Computed values

solution-phase reaction CH₃C(O)OOH + Si(GeH₃)₃(OSiH₃) → CH₃COOH + Si(GeH₃)₂(OGeH₃)(OSiH₃) (solvent: water), 1 M undissociated species in pure water, implicit solvent only by PBE0-D3(BJ)/SMD//B3LYP-D4 (remark: checked against only a few measurements) => change in Gibbs energy on reaction at 25 °C -425.1 kJ/mol
the aqueous reaction HF + Hf(NH2)3(NHHf(NH2)3) → HfF(NH2)3 + Hf(NH2)4, undissociated molecules at 1 mol/L in pure water, no explicit solvent by r2SCAN-D4/SMD//B3LYP-D4 (remark: checked against only a few measurements; the continuum hydrates HF too weakly) => change in Gibbs energy on reaction at 25 °C -119.0 kJ/mol
solution-phase reaction SiHF₂(SiH₃) + H₂O₂ → SiHF₂(OSiH₃) + H₂O (solvent: water), 1 M undissociated species in pure water, implicit solvent only by LC-ωPBE-D3(BJ)/SMD//B3LYP-D4 (remark: checked against only a few measurements) => change in Gibbs energy on reaction at 25 °C -540.4 kJ/mol
formation of Si(NH₂)(OSiH₃)₂(OP(O)(OH)₂) and SiH₃(NH₂) from Si(NH₂)(OSiH₃)₂(NHSiH₃) and H₃PO₄ in water, 1 M undissociated species in pure water, implicit solvent only by ωB97M-V/C-PCM//B3LYP-D4 (remark: checked against only a few measurements) => change in Gibbs energy on reaction at 25 °C -33.9 kJ/mol
Zr(OH)₃(OZr(OH)₃) + H₂O → 2 Zr(OH)₄ in water, 1 M undissociated species in pure water, implicit solvent only by ωB97M-V/C-PCM//B3LYP-D4 (remark: checked against only a few measurements) => change in Gibbs energy on reaction at 25 °C -0.5 kJ/mol
aqueous substitution reaction between H₃PO₄ and Sn(OH)₃(OGa(OH)₂(H₂O)) yielding Sn(OH)₃(OP(O)(OH)₂) and Ga(OH)₃(H₂O), 1 M undissociated species in pure water, implicit solvent only by PBE0-D3(BJ)/SMD//B3LYP-D4 (remark: checked against only a few measurements) => change in Gibbs energy on reaction at 25 °C -5.0 kJ/mol
formation of P(O)(OH)₂(OGaCl₂(H₂O)) and NH₃ from H₃PO₄ and GaCl₂(NH₂)(H₂O) in water, 1 M undissociated species in pure water, implicit solvent only by LC-ωPBE-D3(BJ)/SMD//B3LYP-D4 (remark: checked against only a few measurements) => change in Gibbs energy on reaction at 25 °C 22.8 kJ/mol
solution-phase reaction SiF(OSiH₃)₃ + NH₃ → HF + Si(NH₂)(OSiH₃)₃ (solvent: water), 1 M undissociated species in pure water, implicit solvent only by ωB97M-V/SMD//B3LYP-D4 (remark: checked against only a few measurements; the continuum hydrates HF too weakly) => change in Gibbs energy on reaction at 25 °C 76.4 kJ/mol, electronic reaction energy 73.9 kJ/mol
solution-phase reaction H₂O + Ge(SiH₃)₃(SiH₂OH) → SiH₂(OH)₂ + GeH(SiH₃)₃ (solvent: water), 1 M undissociated species in pure water, implicit solvent only by LC-ωPBE-D3(BJ)/SMD//B3LYP-D4 (remark: checked against only a few measurements) => change in Gibbs energy on reaction at 25 °C -78.0 kJ/mol
solution-phase reaction HF + GeCl₃(OGeH₃) → GeFCl₃ + GeH₃(OH) (solvent: water), 1 M undissociated species in pure water, implicit solvent only by r2SCAN-D4/SMD//B3LYP-D4 (remark: checked against only a few measurements; the continuum hydrates HF too weakly) => change in Gibbs energy on reaction at 25 °C -4.5 kJ/mol
the aqueous reaction H3PO4 + SiH(OH)2(OSiH3) → P(O)(OH)2(OSiH(OH)2) + SiH3(OH), undissociated molecules at 1 mol/L in pure water, no explicit solvent by PBE0-D3(BJ)/SMD//B3LYP-D4 (remark: checked against only a few measurements) => change in Gibbs energy on reaction at 25 °C 11.8 kJ/mol
the aqueous reaction Si(OH)(CH3)3 + HF → SiF(CH3)3 + H2O, undissociated molecules at 1 mol/L in pure water, no explicit solvent by ωB97M-V/SMD//B3LYP-D4 (remark: checked against only a few measurements; the continuum hydrates HF too weakly) => change in Gibbs energy on reaction at 25 °C -44.4 kJ/mol, electronic reaction energy -53.0 kJ/mol